Simulation summary

compound & symmetry & theory & remark & result \\
\hline
alpha-Zn$_2$BaAs$_2$ & Pnma, No. 62 & r2SCAN + spin-orbit coupling & The undoped crystal's own electrons and holes change the coefficient by 10 μV/K or more up to 10¹⁸ per cm³ at 600 K and up to 10¹⁹ at 900 K, and the second set's often at heavier doping and lower temperature too. Those values, of which some even have their sign reversed, hang on the gap, and on giving electrons and holes the same relaxation time. r2SCAN usually makes a gap too narrow. HSE06 gives these bands a gap of 0.72 eV & number density of carriers of each sign without doping at 300 K 6.8e+14 cm^-3; number density of carriers of each sign without doping at 600 K 2.4e+17 cm^-3; number density of carriers of each sign without doping at 900 K 2.4e+18 cm^-3 \\
sulvanite-type Cu3VTe4 & P-43m & HSE06 + spin-orbit coupling & - & number density of carriers of each sign without doping at 600 K 8.7e+15 cm^-3; number density of carriers of each sign without doping at 900 K 4.9e+17 cm^-3 \\